Calculated properties

With HSE, we obtain for InAlS2 (I4/mcm, #140) a HSE06 limited electron DOS mass of 0.23 m_0.